Calculated properties

ScAg₃C (space group No. 221) by PBEsol → enthalpy of formation 0.56 eV/atom
SnSi2O6 (space group C2) by PBEsol → V/N 14.1 Å3/atom
alpha-anhydrous magnesium chloride, -1.2% (0001) biaxial strain by PBE+D3(BJ) → length of lattice vector a 3.574 Å, c lattice constant 17.70 Å, ρ_calc 2.422 g/cc, ⟨dNN⟩ 2.489 Å, shortest bond length from Mg to its first coordination sphere 2.489 Å, first-shell Mg bond distance (max.) 2.489 Å; vs observed: unstrained MgCl2 (R-3m): a = 3.632, c = 17.795 Å; unstrained MgCl2 (chloromagnesite, R-3m): density = 2.325 g/cm³
WC-type chromium monocarbide by PBE → electronic density of states near the Fermi level (within about 0.2 eV) 0.335 states/eV per atom, average Fermi velocity 3.610 10⁵ m/s
In2Te2S, sheet by PBE → electronic density of states near the Fermi level (within about 0.2 eV) 0.367 states/eV per atom
GaAlBi₂ (space group No. 115), using the GaAlSb₂ cell parameters by PBEsol → ⟨dNN⟩ 2.658 Å, mean Bi-site bond distance (CN = 4) 2.660 Å
Ge₂TeSe (space group No. 160) by PBE0 → computed band gap 1.05 eV
InGa3O6 (space group Cm), +0.5% biaxial strain in the (001) plane by GFN1-xTB (tight binding) → E_strain 0.436 meV/atom, mean in-plane stress (negative in compression) 1.166 GPa